DFT results

Ir(111), with a quarter layer of O in fcc hollows (2×2), surface Ir atom (bonded to 9 Ir, and to Cl of the adsorbate; 1.2 Å below the adsorbate-free surface's top heavy atom; one of 2 alike) beside intact adsorbed SiHCl3, coverage 0.98 per nm²
functional: RPBE ΔSCF on r2SCAN+rVV10 geometries
remark: its lab check passed, but had no case like this; partly dissociated, with a bond stretched by over 18%; at best metastable, as a reacted form is lower
Ir 4f7/2 binding energy (referenced to the Fermi level, calibrated to one measured line): 60.49 eV
Ir 4f7/2 binding energy shift relative to the substrate peak: -0.32 eV